a-InGaZnO4 cooled at a rate of 270 × 10¹² K/s, In atom (with a share of the trapped electrons; neighbours O at 2.05, 2.13, 2.26 and 2.32 Å; nearest metal In at 2.76 Å; 2.5 Å from the defect) at interstitial H (charge -1; as a hydroxyl; nearest metals In at 2.5 Å, In at 2.5 Å, In at 2.8 Å, Zn at 2.8 Å and In at 3.0 Å); LAK ΔSCF on r²SCAN geometries (remark: not checked against measurements; a learned potential made the glass; metals trap two of the electrons, and in HSE06 such forms are almost never as stable as charge +1; without the cell's charged background, about 0.2 eV higher per unit of positive charge); In 3d chemical shift in binding energy, referenced to the average of all In sites in the defect-free film: -0.44 eV
OH-terminated α-cristobalite SiO2(101) bearing 4.9 single Si–OH groups per square nanometer, O atom (in C6H15O3Si; bonded to C and Si; accepting an H bond from O; one of 3 alike) of the adsorbed product of the step O-H* + Si(OEt)4 → O-Si(OEt)3* + EtOH, adsorption density 0.61 nm⁻²; r²SCAN+rVV10 (remark: the product may have lower forms); d_O-C: 1.45 angstrom; d_O-Si: 1.63 angstrom; hydrogen-bond distance to the H of the donor O–H group: 1.81 angstrom; height above the topmost non-hydrogen atom of the adsorbate-free surface: 1.4 angstrom